Computed values

HSE06 run on diamond cubic Si (space group Fd-3m), Au on Si's site next to interstitial Fe, charge +1, spin 1, about Cs symmetry, nucleus: Si with 4 Si at 2.35 to 2.41 Å and 1 Fe at 2.66 Å, 2.66 Å from the atom with the most spin (remark: may be spin-contaminated; the isotropic part lacks core polarization) finished: principal ²⁹Si hyperfine value (smallest in size) = -5.05 MHz, principal ²⁹Si hyperfine value (middle in size) = -5.31 MHz, principal ²⁹Si hyperfine value (largest in size) = -10.9 MHz